[HISS] monoclinic hafnium(IV) oxide, Rh_{i} center, net spin 1 μB at charge +2 and 0 μB at charge +1 (remark: such barriers missed their lab check, and real ones can be far lower): classical capture barrier from the configuration-coordinate curves (electron capture at charge +2) = 1.62 eV, Marcus capture barrier (electron capture at charge +2) = 1.85 eV